Q: What does SevenNet-0 (machine-learned potential) give for TiNbCo₁₀ (C2/m)?
A: The E_form is -0.1 eV per atom.